Crystal & Case & Theory & Remark & C Bader charge (ground state) [e] & Bader charge of C with the core hole (hole charge included) [e] & Increase in the adsorbate's Bader electron population with the core hole (an overestimate of the charge transfer) & Full span of initial-state C 1s XPS shifts within the set of like atoms (highest − lowest) [eV] \\
\hline
α-cristobalite SiO2(101) with 4.9 single silanols per nm² & C atom (in C13H17HfO; bonded to 3 H and C; one of 2 alike) of the adsorbed product of the step O-H* + Hf(MeCp)2Me(OMe) → O-Hf(MeCp)2(OMe)* + CH4, coverage 0.61 per nm² & r2SCAN on r2SCAN+rVV10 geometries & the product may have lower forms & -0.03 & -1.13 & 0.06 & 0.25 \\